{"formula": "zinc-blende Si0.5Ge0.5", "case": "P–Sb complex (P_Ge–Sb_Si), ordered alloy", "xc": "HSE06", "remark": "P_Ge–Sb_Si(+2) can rearrange into a lower defect", "transition level above valence band (+2/+1) [eV]": 0.58, "transition level below conduction band (+2/+1) [eV]": 0.52}
{"formula": "corundum (Al2O3)", "case": "C–O complex (C_Al–O_i)", "xc": "r²SCAN", "remark": "the host may rearrange around C_Al–O_i(+3)", "transition level above valence band (+3/+2) [eV]": -0.13}
{"formula": "Sr4Ta2O9", "sg": "P63/m", "case": "Ta on Sr's site, site 2b at 0 0 0", "xc": "r²SCAN with HSE06 band edges", "remark": "From another starting structure this defect rearranged the whole cell, so a lower form exists, its energies are upper limits, and its levels may be wrong", "transition level above valence band (+3/+2) [eV]": 4.21, "transition level below conduction band (+3/+2) [eV]": 1.68, "transition level above valence band (+2/+1) [eV]": 4.50, "transition level below conduction band (+2/+1) [eV]": 1.39, "transition level above valence band (+1/0) [eV]": 4.87, "transition level below conduction band (+1/0) [eV]": 1.02}
{"formula": "DyPSe3S", "sg": "P-1", "case": "S vacancy", "xc": "r²SCAN+rVV10 with HSE06 band edges", "remark": "further charges may be stable; 4f levels left out", "transition level above valence band (+1/0) [eV]": 0.75, "transition level below conduction band (+1/0) [eV]": 1.38}
{"formula": "ordered ZnTe0.5S0.5", "sg": "Cm", "case": "S-on-Zn antisite defect (S_Zn), position 2a, x/a = 0.23, y/b = 0, z/c = 0.75", "xc": "HSE06", "transition level above valence band (+1/0) [eV]": 0.18, "transition level below conduction band (+1/0) [eV]": 1.92, "transition level above valence band (0/-2) [eV]": 1.18, "transition level below conduction band (0/-2) [eV]": 0.92}
{"formula": "ordered Ga0.875Al0.125P", "sg": "F-43m", "case": "vacancy on the P sublattice (V_P), crystallographic site 16e, x/a = 0.88, y/b = 0.88, z/c = 0.88", "xc": "r²SCAN with HSE06 band edges", "remark": "further charges may be stable", "transition level above valence band (+3/+1) [eV]": 0.20, "transition level below conduction band (+3/+1) [eV]": 2.07, "transition level above valence band (+1/0) [eV]": 1.23, "transition level below conduction band (+1/0) [eV]": 1.04, "transition level above valence band (0/-1) [eV]": 1.33, "transition level below conduction band (0/-1) [eV]": 0.94}
{"formula": "Sc2In4O9", "sg": "P-3c1", "case": "interstitial H (H_i)", "xc": "r²SCAN with HSE06 band edges", "remark": "further charges may be stable", "transition level above valence band (+1/-1) [eV]": 3.95, "transition level below conduction band (+1/-1) [eV]": 0.06}
{"formula": "beta-Ga2O3", "case": "Cl–S complex (Cl_O–S_O)", "xc": "HSE06", "transition level above valence band (+3/+1) [eV]": 1.34, "transition level below conduction band (+3/+1) [eV]": 2.85}
{"formula": "Sr2P2S6", "sg": "P21/c", "case": "vacancy on the P sublattice (V_P)", "xc": "r²SCAN with HSE06 band edges", "remark": "further charges may be stable", "transition level above valence band (+1/-1) [eV]": 2.23, "transition level below conduction band (+1/-1) [eV]": 2.04}
{"formula": "monoclinic HfO2", "sg": "P21/c", "case": "W on Hf's site next to interstitial H", "xc": "HSE06", "remark": "some electrons of W_Hf–H_i(-2) may be the host's own; some electrons of W_Hf–H_i(-3) may be the host's own", "transition level above valence band (-2/-3) [eV]": 5.19, "transition level below conduction band (-2/-3) [eV]": 0.49}
{"formula": "Li3TlTiS4", "sg": "P-43m", "case": "Pb-for-Tl substitution (Pb_Tl)", "xc": "r²SCAN+rVV10 with HSE06 band edges", "remark": "further charges may be stable", "transition level above valence band (+1/0) [eV]": 2.66, "transition level below conduction band (+1/0) [eV]": 0.94}
{"formula": "CdGa4Sb4Se", "sg": "R3m", "case": "C on Sb's site, site 3a at 0 0 0.75", "xc": "HSE06", "transition level above valence band (0/-1) [eV]": 0.03, "transition level below conduction band (0/-1) [eV]": 0.77}